compound & space group & system & functional & remark & workfunction [eV] \\
\hline
Ir4Ni (0001) surface & R-3m & slab thickness = 10.7 Å & PBEsol & - & 5.61 \\
BaYBi (0 0 1) surface & I4/mmm & slab thickness = 9.1 Å & optB88-vdW & - & 0.58 \\
YbHg2 & - & thin film exposing the (11-20) face, thickness ≈ 10 Å & PBEsol & - & 3.93 \\
IrRhZnAl & F-43m & (110) surface, 4.2 Å film & HSE06 & - & 4.79 \\
CrIr (1 0 1) surface & P4/mmm & slab thickness = 4.3 Å & WC & - & 5.10 \\
Fe4Pd4Ni5 & - & thin film exposing the (100) face, ~9 Å thick, indexed on the ordered crystal's axes, outermost Fe replaced by Mn & r2SCAN & - & 4.36 \\
ZrRhAs & P-62m & (10-10) surface, 22.9 Å film & HSE06 & doubtful: the cell's symmetry or starting geometry may have kept it from a lower structure & 3.52 \\
Ta3Mo8 (1 1 0) surface & C2/m & slab thickness = 8.3 Å & rev-vdW-DF2 & - & 4.34 \\
LaAl2Ge2 & - & thin film exposing the (11-20) face, ~8 Å thick, outermost La replaced by Y & LDA & - & 4.10 \\
Y4CuIn (0 0 1) surface & P21/m & slab thickness = 8.4 Å & HISS & - & 3.76 \\
MgAg8In2 (1 0 0) surface & C2/m & slab thickness = 14.3 Å & PBEsol & - & 4.16 \\
SrMg2PtGe (1 0 0) surface & I4mm & slab thickness = 6.6 Å & optB88-vdW & - & 3.48 \\
Co5InAl4 & P4/mmm & (101) surface, 11.1 Å film & optPBE-vdW & - & 4.16 \\
Zr5MoRh4 (1 1 0) surface & P4/mmm & slab thickness = 4.7 Å & vdW-DF2 & - & 3.55 \\
Sr2NiCu3Si2 (11-20) surface & P3m1 & slab thickness = 10.2 Å & PBEsol & - & 3.53 \\
ScTiNi (0 0 1) surface & Pnma & slab thickness = 7.3 Å & PBEsol & - & 3.06 \\